Computed values

With SevenNet-0 (machine-learned potential), we obtain for rhombohedral Li2BiNbO6 (space group R-3) a lowest q = 0 optical phonon frequency ν_opt (minus sign if imaginary) of 79.57 1/cm.